{"compound": "(101)-oriented α-cristobalite SiO2 with 4.9 single surface silanol groups per square nanometer", "system": "etch step (*NH)SiF(CH3)2 + H2O(g) → *NH2 + SiF(CH3)2(OH)(g) (H2O breaking the last Si-N back bond), supercell cross-section 1.63 nm²", "method": "transition-state theory on r²SCAN+rVV10", "remark": "this method missed its lab check on barriers", "log10 of the rate of crossing the barrier in s⁻¹ (from the gas at 1 Torr, per free site, 25 °C)": -7.3, "log10 of the rate of crossing the barrier in s⁻¹ (from the gas at 1 Torr, per free site, 250 °C)": -3.2, "log10 of the rate of crossing the barrier in s⁻¹ (from the gas at 1 Torr, per free site, 600 °C)": -0.9, "log10 of the rate constant of crossing the barrier in s⁻¹ (from the adsorbed state, 25 °C)": -5.2, "log10 of the rate constant of crossing the barrier in s⁻¹ (from the adsorbed state, 250 °C)": 2.5, "log10 of the rate constant of crossing the barrier in s⁻¹ (from the adsorbed state, 600 °C)": 6.6}
{"compound": "InP (indium phosphide)", "space_group": "F-43m", "system": "substitutional O on the P site at the P-core 90° Shockley partial, Burgers vector 1/6⟨112⟩, line along ⟨110⟩, glide plane (111), core structure: glide set, with the double-period reconstruction, one defect per 16.7 Å of line", "method": "r²SCAN", "remark": "not checked against measurements", "transition level above the bulk valence band (+1/0, in the bulk) [eV]": 0.87}
{"compound": "amorphous In-Zn oxide (In:Zn = 2:1)", "system": "O atom (of a hydroxyl; neighbours Zn at 1.98 Å (which has 4 O), In at 2.21 Å (3 O); H at 0.980 Å; 0.98 Å from the defect) at interstitial H (charge -1; as a hydroxyl; nearest metals Zn at 2.4 Å, In at 2.5 Å, Zn at 2.6 Å, In at 2.8 Å and In at 3.1 Å)", "method": "LAK on r²SCAN geometries", "remark": "such values missed their lab check; a learned potential made the glass; metals trap two of the electrons, and in HSE06 such forms are almost never as stable as charge +1; includes a lasting rearrangement of the glass", "quadrupole coupling C_Q of ¹⁷O [MHz]": -5.84, "field-gradient asymmetry η": 0.65}
{"compound": "clean AlN(10-10) surface", "system": "F atom (bonded to Al of the surface; one of 2 alike) of reacted XeF2 (split into Xe (on Al) and 2 × F (on Al)), θ = 1.08 nm⁻²", "method": "r²SCAN ΔSCF on r²SCAN+rVV10 geometries", "remark": "not checked against measurements; other products may be lower", "core-level F 1s binding-energy shift (relative to F bonded to Xe in gaseous XeF2) [eV]": -2.27, "initial-state part of the F 1s shift (relative to F bonded to Xe in gaseous XeF2) [eV]": -1.71, "final-state (screening) part of the F 1s shift (relative to F bonded to Xe in gaseous XeF2) [eV]": -0.56}
{"compound": "the reaction SiOC(CH3)(CHC(CH3)(O))* → acac* + Si* on Ir(100)", "system": "acac: acetylacetonate", "method": "RPBE//rev-vdW-DF2", "remark": "not checked against measurements", "reaction energy (each species adsorbed separately) [eV]": -0.05}
{"compound": "interstitial H near the interface of pseudomorphic Ge on Si(001)", "system": "5.8 Å into the Ge from interface 1, bonded to 2 Ge at charge +1, bonded to 1 Ge at charge -1, Fermi level at the VBM of Ge, against H2 molecules", "method": "HSE06", "remark": "one site in one model; not checked against measurements", "formation energy (charge +1) [eV]": 1.79, "formation energy (charge -1) [eV]": 1.78}
{"compound": "regular O atom (as a self-trapping site) near the interface of amorphous HfO2 on amorphous SiO2", "system": "at a depth of 1.1 Å in amorphous HfO2 from interface 1, 2-fold coordinated by Hf", "method": "HSE06", "remark": "one site in one model; the glass itself may hold the carrier; this method missed its lab check", "transition level above valence band of amorphous HfO2 (+2/0) [eV]": 0.35, "transition level below conduction band of amorphous HfO2 (+2/0) [eV]": 5.20, "transition level above valence band of amorphous SiO2 (+2/0) [eV]": 1.17, "transition level below conduction band of amorphous SiO2 (+2/0) [eV]": 6.30}
{"compound": "Ge–Ge bond cleavage by water in the Ge cluster model GeH2(GeH3)-GeH3 in the aqueous phase", "system": "1 additional explicit water molecule(s), neat water, direct mechanism without adduct", "method": "ωB97M-V/SMD//B3LYP-D4", "remark": "this method missed its lab check; a lower path may exist; ωB97M-V's barriers for Ge and SiGe are far above those from measured etch rates", "gas-phase electronic part of the Gibbs energy barrier at 25 °C [kJ/mol]": 175.4, "continuum solvation part of the Gibbs energy barrier at 25 °C [kJ/mol]": -19.4, "zero-point part of the Gibbs energy barrier at 25 °C [kJ/mol]": 1.2, "thermal enthalpy part of the Gibbs energy barrier at 25 °C [kJ/mol]": -0.2, "entropic (-TΔS) part of the Gibbs energy barrier at 25 °C [kJ/mol]": 34.4}
{"compound": "(-111) face of bare monoclinic HfO2", "system": "ordered monolayer of the thiol C6HF5S (R-SH → RS* + H*, R = pentafluorophenyl, H* on a surface anion)", "method": "BEEF-vdW on rev-vdW-DF2 geometries", "remark": "not checked against measurements; a small difference, which magnifies errors; at one density or more, protons moved, so the layer isn't quite the equation's product", "reaction energy per added molecule (on going from 2.29 to 3.44 per nm², negative if favourable) [eV]": -0.4}
{"compound": "amorphous Ga-Zn oxide (Ga:Zn = 1:1)", "system": "Ga atom (with a share of the trapped electrons; neighbours O at 1.88, 1.91 and 1.92 Å; nearest metal Ga at 2.54 Å; 1.66 Å from the defect) at an O vacancy (charge 0; the missing O was bonded to 2 Ga and 1 Zn; nearest metals Ga at 1.5 Å, Ga at 1.7 Å, Zn at 2.5 Å, Ga at 3.5 Å and Ga at 3.8 Å)", "method": "HSE06 on r²SCAN geometries", "remark": "such values missed their lab check; a learned potential made the glass", "quadrupole coupling C_Q of ⁷¹Ga [MHz]": -15.4, "field-gradient asymmetry η": 0.78}
{"compound": "the reaction Ti(N(CH3)2)3(Cp)* → Ti(cyclo[CCHCHCHCH])(N(CH3)2)3* + H* on Si-terminated C54-TiSi2(111) precovered with 8.8 Cl per nm²", "system": "1.82 nm² cell", "method": "harmonic transition-state theory on r²SCAN+rVV10//rev-vdW-DF2", "remark": "the same calculation in rev-vdW-DF2 missed its lab check on clean surfaces' barriers; the surface itself rearranges; the layer rearranges into a lower form than its reference; an adsorbed state may be short-lived; counts from the reactant's rearranged layer; the top may be too high, as its layer is in a higher form than the reactant's; may include a further rebuilding of the surface; may be too fast, as any rise to the separated fragments isn't counted", "log10 of the forward rate constant in s⁻¹ (200 °C)": -14.9, "log10 of the forward rate constant in s⁻¹ (300 °C)": -9.8, "log10 of the forward rate constant in s⁻¹ (400 °C)": -6.1}
{"compound": "(0001)-oriented hexagonal La2O3 with a hydroxylated surface carrying 10.0 OH sites per nm²", "system": "surface O atom (bonded to H and La, and to Al of the adsorbate; donating an H bond to O; 0.4 Å above the adsorbate-free surface's top heavy atom) beside the adsorbed product of the step O-H* + O-AlEt2* → (O)2AlEt* + C2H6 (earlier: AlEt3 monomer binds at O-H and loses Et as C2H6), θ = 0.83 nm⁻²", "method": "HSE06 ΔSCF on r²SCAN+rVV10 geometries", "remark": "its lab check passed, but had no case like this; one of several forms of this termination; the surface is metastable, as it has a lower form; the substrate's O line converged slowly; the product may have lower forms; a little less sure, as it converged slowly", "core-level O 1s binding-energy shift (relative to the substrate's own line) [eV]": 2.64}